| Compound | Space group | Case | Theory | Remark | Static k value | lab value |
|---|---|---|---|---|---|---|
| CdCs2Te2 | Ibam | - | PBEsol | - | 8.8 | - |
| AgNaF2 | P2_1/m | -1% uniaxial deformation along [100] | PBEsol | doubtful | 11.0 | - |
| Li3BaSr2P3 | R32 | - | GAM | doubtful | 31.5 | - |
| TlNaCs2F6 | Fm-3m | - | PBEsol | - | 8.8 | - |
| BiTaNa2O6 | R3 | (0001) in-plane biaxial strain of +1.6% | PBEsol | - | 68.1 | - |
| SnGaKS4 | I-4 | ε_biax = +1.5% in the (001) plane, all other strains zero | PBEsol | - | 8.2 | - |
| beta-gallium nitride | - | - | PBEsol | - | 10.5 | static permittivity = 9.3 (zincblende) |
| B8 magnesium telluride | - | (0001) in-plane biaxial strain of +0.5% | r2SCAN | - | 18.8 | unstrained MgTe (β, wurtzite, P63mc): static permittivity = 6.1 |